Crystal  Symmetry  Case  Functional  Remark  Result
Cd adatom on a free-standing 1H-WSe2 monolayer containing a single top-layer Se vacancy  -  -  r²SCAN+rVV10  not checked against measurements  Ea for penetration of the sheet from above, from the landing site 5.25 eV; through-layer migration barrier for an atom landing on the lower face, relative to its landing site 5.06 eV
near-interface N vacancy in Al2O3/GaN(0001)  -  4.1 Å into the GaN from interface 1, the Ga face, (0001), of GaN against Al2O3, at a site bonded to 4 Ga, Fermi level at the VBM of GaN, against N2 molecules  HISS  one site in one model; not checked against measurements  ΔHf (q = +3) -0.62 eV; ΔHf (q = +2) 0.30 eV; ΔHf (q = +1) 1.17 eV; ΔHf (q = 0) 4.66 eV; ΔHf (q = -1) 8.20 eV
beta-Si3N4  -  Ge substitutional on N (Ge_N), minimum-energy configuration at every charge state  r2SCAN  not checked against measurements  relaxation volume ΔV_rel of the +1 charge state, Fermi energy at the valence band edge 16.5 Å3; relaxation volume in charge state +1 with the Fermi level at the conduction band minimum 18.8 Å3; change in formation energy per unit tensile biaxial strain in the (001) plane for charge state +1 with the Fermi level at the valence band maximum -700 meV/%; formation energy change per unit tensile strain under [100] uniaxial stress, q = +1, EF at the valence band maximum -202 meV/%
cyclo[C(CH3)CH2CH2CH2CH2]* + * → cyclo[C(CH3)CH2CH2CH2CH]* + H* on Al3Sc(111) (Al/Sc-terminated)  -  -  harmonic transition-state theory on rev-vdW-DF2  this method missed its lab check on barriers  log10(kf/s⁻¹) at 200 °C 8.9; log10(kf/s⁻¹) at 300 °C 9.7; log10(kf/s⁻¹) at 400 °C 10.3; log10 of the reverse rate constant in s⁻¹ at 300 °C, per site at unit coverages 6.7
methylated a-SiO2 representing SiOCH, with surface densities of 2.8 nm⁻² for Si-CH3 and 1.4 nm⁻² for OH  -  reaction O-H* + Ru(EtCp)2 → O-Ru(EtCp)* + EtCpH (Ru(EtCp)2 = bis(ethylcyclopentadienyl)ruthenium) at a full inhibitor layer of (tert-butyl)(dimethylamino)dimethylsilane (bound by SiMe2(tBu)(NMe2) + H* → SiC6H15* + C2H7N; 0.7 per nm²), 1.45 nm² surface unit cell, gas-phase pressure of 10 Pa  transition-state theory on ωB97M-V//r²SCAN+rVV10  not checked against measurements; one patch of a glass that a learned potential made; the slab may have a lower form; with estimated vibrations  common logarithm of the net per-site reaction rate in s⁻¹ at 150 °C, competition from other reactions ignored -24.8; common logarithm of the net per-site reaction rate in s⁻¹ at 250 °C, competition from other reactions ignored -19.8; common logarithm of the net per-site reaction rate in s⁻¹ at 350 °C, competition from other reactions ignored -16.8
an isolated pair of neutral Y and Rh atoms  -  lowest electronic state found  scalar-relativistic r²SCAN  -  E(HOMO) at a distance of 1.3 Å -3.35 eV; E(HOMO) at a distance of 1.4 Å -3.39 eV; E(HOMO) at a distance of 1.5 Å -3.48 eV; E(HOMO) at a distance of 1.6 Å -3.60 eV; E(HOMO) at a distance of 1.8 Å -3.84 eV; E(HOMO) at a distance of 2 Å -4.07 eV
amorphous In-Ga-Zn-O (In:Ga:Zn = 2:1:1)  -  Zn atom (bonded to 4 O; to 5 O without the defect; 2.57 Å from the defect) at an O vacancy holding one H (charge -1; as H on metal; the missing O was bonded to 1 Ga and 2 Zn; nearest metals Zn at 1.6 Å, Ga at 1.6 Å, Zn at 2.2 Å, Zn at 2.6 Å and In at 3.3 Å)  LAK on r²SCAN geometries  such values missed their lab check; a learned potential made the glass; the structure isn't a minimum in HSE06; it may ionize in a larger cell; metals trap two of the electrons, and in HSE06 such forms are almost never as stable as charge +1  ⁶⁷Zn quadrupolar coupling constant C_Q -20.6 MHz
fluorine-doped silicate glass (SiOF) with 7 at% F (Si36F8O68 supercell)  -  one Cl2 molecule, min.-energy site, 1 cell, d(center–nearest atom) = 3.38 Å in pristine glass, min. contact d(Cl···F) = 2.82 Å  r²SCAN on r²SCAN+rVV10 geometries  not checked against measurements; the glass is a bond-switching model  solution energy E_sol (gas-phase reference, negative = bound) -0.21 eV
aqueous [Sr(H2O)9]²⁺  -  tricapped trigonal prismatic, singlet  B3LYP-D4/C-PCM with no outer waters  -  harmonic frequency of the highest-energy normal mode 3852 1/cm
InGaZnO4 in the amorphous phase  -  O atom (bonded to 3 Ga; 2.71 Å from the defect) at an O vacancy holding one H (charge +1; as H on metal; the missing O was bonded to 1 In, 2 Ga and 1 Zn; nearest metals Zn at 2.0 Å, Ga at 2.2 Å, In at 2.3 Å, Zn at 3.3 Å and Ga at 3.4 Å)  r2SCAN  not checked against measurements; a learned potential made the glass; includes a lasting rearrangement of the glass; without the cell's charged background, about 0.2 eV higher per unit of positive charge; with the core hole its sign may differ  O 1s binding energy shift without final-state effects, relative to the O average in the defect-free film 1.10 eV; initial-state ΔBE(O 1s) vs. the same atom without the defect 0.37 eV
rutile SnO2  P42/mnm  interstitial O, charge +1, spin 1/2, about C1 symmetry, nucleus: O with 3 Sn at 2.05 to 2.10 Å, 2.67 Å from the atom with the most spin  HSE06  -  isotropic ¹⁷O HFCC -3.60 MHz; anisotropic ¹⁷O hyperfine coupling constant b (A∥ = a + 2b) -2.14 MHz; e²qQ/h for ¹⁷O 6.74 MHz; electric field gradient asymmetry parameter 0.32; atomic spin population (Voronoi partitioning) 0.011 electrons; site-projected net spin of s character (PAW sphere) 0.001 electrons
Ir(111) (clean surface)  -  Si atom (in C3H9Si; bonded to 3 C, and to Ir of the surface) of reacted SiHMe3 (split into C3H9Si (on Ir) and H (on Ir)), coverage = 0.98/nm2  PBEsol ΔSCF on r²SCAN+rVV10 geometries  its lab check passed, but had no case like this; other products may be lower  binding energy of the Si 2p3/2 photoemission line (zero at the Fermi level, calibrated using one measured line) 99.04 eV
amorphous In-Ga-Zn-O (In:Ga:Zn = 2:1:2)  -  O atom (bonded to 2 In, 1 Ga and 1 Zn; 2.62 Å from the defect) at interstitial H (charge -1; as H on metal; nearest metals Zn at 1.6 Å, Ga at 1.8 Å, In at 3.0 Å, Zn at 3.5 Å and In at 3.5 Å)  r2SCAN  not checked against measurements; a learned potential made the glass; usually not the lowest form at this charge; includes a lasting rearrangement of the glass; without the cell's charged background, about 0.2 eV higher per unit of positive charge; with the core hole its sign may differ  O 1s binding energy shift without final-state effects, relative to the O average in the defect-free film 0.04 eV; initial-state ΔBE(O 1s) vs. the same atom without the defect -0.04 eV
Lu- and Nb-codoped o-ZrO2 (Pca2₁), Lu at 6.25% and Nb at 6.25% of the cation sublattice  -  zero stress, one Zr28Lu2Nb2O64 special quasirandom structure (SQS)  r²SCAN+rVV10  not checked against measurements  mean optical dielectric constant 5.11
tetragonal Sc-Au compound ScAu2  I4/mmm, #139  -  r²SCAN + Boltzmann transport with electron-phonon scattering  this method missed its lab check on Hall coefficients for a constant mean free path  ordinary Hall coefficient R0 at 295 K in a weak field parallel to a (negative for electron-like carriers) -1.69 ×10⁻¹⁰ m³/C; RH (ordinary, B → 0, B ∥ c, T = 295 K, negative if electron-like) 2.88 ×10⁻¹⁰ m³/C; ordinary Hall effect (OHE) coefficient averaged over orientations at 295 K (weak field, negative for electrons) -0.165 ×10⁻¹⁰ m³/C
interstitial F in amorphous In-Ga-Zn oxide (In:Ga:Zn = 10:1:1)  -  at a site where it rests at charge -1 as a fluoride ion, with F bonded to In at 2.14 Å, In at 2.52 Å, In at 2.54 Å, Fermi level at the conduction band minimum, against ½F2  HSE06  a learned potential made the glass; not checked against measurements; one site in one model  charged-state formation energy (q = -1) -3.11 eV
gas-phase dissociative ionization e⁻ + AlPhCl → AlPh⁺ + Cl + 2 e⁻  -  -  CCSD(T)//ωB97X-D3(BJ)  not checked against measurements  reaction threshold energy from thermochemistry at 0 K 11.24 eV
AlN(10-10) with 1 ML NH2 atop surface Al and 1 ML H atop surface N (one per site)  -  band of the C-C stretch of CH3 bonded to C (mixed with the rock of CH3 bonded to C; one mode per cell) at the reacting site after the step N-H* + Hf(NEtMe)4 → N-Hf(NEtMe)3* + HNEtMe, supercell cross-section 0.9 nm²  PBEsol  the product may have lower forms  mean length of the bonds involved in the stretch 1.527 Å
the gas-phase dissociative ionization e⁻ + Sc(SH) → Sc⁺ + SH + 2 e⁻  -  -  PBE0-D3(BJ)//ωB97X-D3(BJ)  not checked against measurements; a ground state's spin is unsure  reaction threshold energy from thermochemistry at 0 K 9.69 eV
SiF4(ads) → SiF3(ads) + F(ads) on the Ru(0001) surface  -  -  rev-vdW-DF2  DFT didn't follow the whole path  TS Si···F distance (bond cleavage) 1.67 Å; rigid-slab imaginary frequency at the first-order saddle point, given as a positive number 88 1/cm; transition-state net Bader charge of the adsorbate -0.39 e; E_ZPE(TS) − E_ZPE(IS) -0.04 eV
atomic N adsorbed on fluorinated monoclinic HfO2(001), with 7.6 bridging F per nm²  -  adsorbate loading of 0.95 per nm²  RPBE-D3//r²SCAN+rVV10  not checked against measurements; one of several forms of this termination; the surface is metastable, as it has a lower form; a bond of the surface opens  binding energy to the surface (negative if bound) -1.69 eV; adsorption energy per half N2 molecule consumed, free N2 as reference 3.37 eV
decomposition of chemisorbed or physisorbed CH3CH(CH3)CH3 to surface-bound CH3C(CH3)CH3 and H on N/Ti-terminated TiN(100)  -  -  r²SCAN+rVV10//rev-vdW-DF2  the same calculation in rev-vdW-DF2 missed its lab check  ETS − EIS, with the adsorbed reactant as initial state 1.53 eV; apparent activation barrier, referenced to the gas-phase reactant 1.04 eV
reaction MoH2Cp2* → MoH2(cyclo[CCHCHCHCH])(Cp)* + H* on Si-terminated Mo5Si3(110)  -  -  optB88-vdW//rev-vdW-DF2  this method puts whole depositions too far uphill  reaction energy at infinite separation of the adsorbed species -0.79 eV
α-Al2O3  -  P substitutional on O (P_O), total magnetic moment 0 μB for q = +1 and 1 μB for q = 0  HSE06  -  generalised configuration coordinate offset ΔQ between the +1 and 0 charge states 3.79 amu^½ Å; largest atom displacement on changing charge state, +1/0 0.60 Å